When Si replacing Hf in monoclinic hafnium oxide (charge +1, spin 1/2, about C1 symmetry, nucleus: Hf with 7 O at 2.05 to 2.23 Å, 2.19 Å from the atom with the most spin) is calculated with DD-PBE0 on HSE06 geometries (remark: the isotropic part lacks core polarization), the A_iso(¹⁷⁷Hf) is -8.52 MHz and the b(¹⁷⁷Hf) in A∥ = a + 2b is 0.28 MHz.